Computed values

- H2 O13 Ti6 [C2/m], neutral Ti vacancy (VTi) (site 2 of 3), relative to the pure elements, supercell of 42 atoms: LDA (remark: doubtful: it includes the strain energy of another functional's geometry) ΔE_f 15.95 eV
- ordered Zr0.5Ti0.5NH [P4mm]: PET-MAD-S 1.6 (machine-learned potential) V/N 10.7 Å³ per atom
- Y2IrIn [P4/mmm], (110) surface, 9.7 Å film: r2SCAN E_vac − E_F 3.45 eV
- TiTa2WN4 [P3m1], (11-20) surface, 5.8 Å film: PBEsol E_vac − E_F 4.36 eV
- tribarium silicate [I4/mcm], Mo substitutional on Si (MoSi), substitution level 1/4: HSE06 calculated widest band gap in the vicinity of the Fermi level 1.737 eV, calculated HOMO-LUMO gap 1.707 eV, total spin moment per cell 2 μ_B
- Au10 Pd3 W2 Zn1 [Amm2]: r2SCAN calculated band gap E_g 0.00 eV
- Hf8Si [I4/mmm]: r2SCAN a 9.386 angstrom, cell parameter along the c axis 4.270 angstrom
- monocalcium aluminate [P2_1/m], H substitutional on O (HO) (site 3 of 4), dopant: H, 6.25%: DD-RSH-CAM calculated widest band gap in the vicinity of the Fermi level 6.223 eV, total spin moment per cell 1 μ_B, maximum atom-resolved spin moment 0.072 μ_B
- Br6 K2 V1(110) slab [C2/m], 11.7 Å thick: WC (remark: doubtful: it includes the strain energy of another functional's geometry) surface energy per unit area 0.05 J m⁻²
- magnesium acetylide [P4_2/mnm]: GAM calculated widest band gap in the vicinity of the Fermi level 2.742 eV, calculated HOMO-LUMO gap 2.742 eV
- As2 Ba1 Ni1 Ti1 [I-4m2]: PET-OMat-S (machine-learned potential) V/N 22.1 Å³ per atom
- copper zinc silicon sulfide [Pmn2_1], Ga substitutional on Cu (GaCu), substitution level 1/8: r2SCAN energy of substitution 1.69 eV
- Sn2Ge3C [Imm2]: HSE06 (remark: doubtful: it includes the strain energy of another functional's geometry) ΔE_f 0.47 eV/atom
- Cd2 Mg3 S4 Se2 Zn1 [P1]: PBEsol hole effective mass (harmonic mean over directions) 0.522 m_0, median optical excitation energy 5.873 eV, alloy formation enthalpy from the Cmc21 parent compounds Mg2CdS2Se and Zn2CdS2Se 3.469 meV per atom
- Cl5 Cs4 Tl1(110) slab [I4], 7.6 Å thick: PBEsol ionisation energy 4.91 eV
- As1 Ba1 Ca1 Cd1 P1 [Cmc2_1]: LDA (remark: doubtful: it includes the strain energy of another functional's geometry) ΔE_f -1.00 eV/atom